First-principles data

Compound & Case & Theory & Remark & Result \\
\hline
amorphous SiO2 slab bearing 4.1 OH per square nanometer of surface & band of the O-H stretch of OH bonded to Si (2 modes per cell) at the reacting site before the step O-H* + SiMe3(OMe) → O-SiMe2(OMe)* + CH4, lateral cell size 1.5 nm² & rev-vdW-DF2 & not checked against measurements; one small patch, and a learned potential made the glass & IR intensity per cell with the field normal to the surface 100 km/mol \\
bare W(110) & band of the Hf-Cl stretch of Cl bonded to Hf and W (one mode per cell) at the reacting site after the step HfCl4 → HfCl3* + Cl*, 1.1 nm² cell & DFT (PBEsol) & not checked against measurements; the product may have lower forms & IR intensity per cell with the field normal to the surface 2.1 km/mol \\
Si(100)-(2×1) with the dangling bond of each dimer atom saturated by H & band of the Hf-N stretch of N bonded to two C and Hf (mixed with the rock of CH3 bonded to C; 3 modes per cell) at the reacting site after the step Si-H* + Hf(NEtMe)4 → Si-Hf(NEtMe)3* + HNEtMe, lateral cell size 1.2 nm² & DFT (PBEsol) & not checked against measurements; the product may have lower forms & IR intensity per cell with the field normal to the surface 3.2 km/mol \\
hydroxylated α-Al2O3(0001), with 15.3 bridging OH per nm² & band of the skeletal bend at CH bonded to two C and Ru (mixed with the antisymmetric Ru-C stretch of CH bonded to two C and Ru; 2 modes per cell) at the reacting site after the step O-H* + RuCp2 → O-Ru(C5H5)* + CpH, 1.4 nm² cell & DFT (PBEsol) & not checked against measurements; the product may have lower forms; rough, from few k-points & total in-plane IR intensity per cell (both components added) 7.4 km/mol \\
β-Si3N4(0001) with NH2 and NH coverages of 6.0 and 6.0 nm⁻² & band of the antisymmetric N-H stretch of NH2 bonded to Hf (3 modes per cell) at the reacting site after the step N-HfCl(NH2)2* + NH3 → N-Hf(NH2)3* + HCl (earlier: HfCl4 binds at N-H and loses Cl as HCl, then NH3 replaces the grafted group's Cl with NH2, releasing HCl (twice)), lateral cell size 1.5 nm² & DFT (PBEsol) & not checked against measurements; the product may have lower forms & IR intensity per cell with the field normal to the surface 0.2 km/mol \\
amorphous InGaZnO4 slab bearing 6.9 OH per square nanometer of surface & band of the symmetric C-H stretch of CH3 bonded to Ga (2 modes per cell) at the reacting site before the step O-GaMe2* + H2O → O-GaMe(OH)* + CH4 (earlier: GaMe3 binds at O-H and loses Me as CH4), lateral cell size 1.2 nm² & DFT (PBEsol) & not checked against measurements; one small patch, and a learned potential made the glass; noisy force constants & IR intensity per cell with the field normal to the surface 2.8 km/mol \\
clean (110) surface of molybdenum & band of the Mo-N stretch of NH2 bonded to Mo and N (mixed with the skeletal bend at NH bonded to two Mo and N; antisymmetric Mo-N stretch of NH bonded to two Mo and N; one mode per cell) at the reacting site after the step N2H4 → NHNH2* + H* (N2H4 dissociates at a bond to H), lateral cell size 1.1 nm² & DFT (PBEsol) & not checked against measurements; the product may have lower forms & IR intensity per cell with the field normal to the surface 0.3 km/mol \\
ZB ZnS(110) at a coverage of 1 H2S per top-layer Zn (2/3 as H2S*, 1/3 as SH* + H*) & band of the torsion of SH bonded to Zn (mixed with the torsion of SH2 bonded to Zn; one mode per cell) at the reacting site before the step S-H* + MoO2Cl2 → S-MoO2Cl* + HCl, lateral cell size 1.2 nm² & DFT (PBEsol) & not checked against measurements; less sure, as it couples to atoms that were held; rough, from few k-points & total in-plane IR intensity per cell (both components added) 46 km/mol \\
iridium(111) carrying a quarter monolayer of oxygen in fcc hollows, (2×2) & band of the bend of IrH bonded to 9 Ir (the higher in wavenumber of 2 such; one mode per cell) at the reacting site after the step Pt(MeCp)Me3 → C9H15Pt* + H* (Pt(MeCp)Me3 dissociates at a C-H bond of the ring's methyl), lateral cell size 1.0 nm² & r2SCAN+rVV10 & not checked against measurements; the product may have lower forms & IR intensity per cell with the field normal to the surface 0.3 km/mol \\
pristine β-Ga2O3(010) & band of the skeletal bend at N bonded to two C and two Ga (mixed with the Ga-N stretch of N bonded to two C and two Ga; skeletal bend at Ga bonded to N and three O; one mode per cell) at the reacting site after the step SiMe3(NMe2) → SiMe3* + NMe2*, lateral cell size 1.4 nm² & rev-vdW-DF2 & not checked against measurements; the product may have lower forms & IR intensity per cell with the field normal to the surface 15 km/mol \\
clean (0001) surface of ruthenium & band of the Si-H stretch of SiH bonded to three Ru (one mode per cell) at the reacting site before the step SiH2* → SiH* + H* (earlier: SiH4 dissociates at its bond to H, then the fragment gives H to the face), lateral cell size 1.0 nm² & DFT (PBEsol) & not checked against measurements; one H had left the Si atom beforehand, which the equation doesn't show & IR intensity per cell with the field normal to the surface 32 km/mol \\
hydroxylated monoclinic HfO2(-111), with 2.3 terminal OH and 2.3 bridging OH per nm² & band of the bend of OH bonded to Hf (one mode per cell) at the reacting site before the step O-H* + RuCp2 → O-Ru(C5H5)* + CpH, 1.3 nm² cell & DFT (PBEsol) & not checked against measurements & IR intensity per cell with the field normal to the surface 11 km/mol \\
hydroxylated bixbyite-type Y2O3(111) (3.1 bridging OH nm⁻²) & band of the symmetric C-H stretch of CH3 bonded to Si (3 modes per cell) at the reacting site after the step O-H* + SiMe3(NMe2) → O-SiMe3* + HNMe2, lateral cell size 1.9 nm² & DFT (PBEsol) & not checked against measurements; the product may have lower forms & IR intensity per cell with the field normal to the surface 3.2 km/mol \\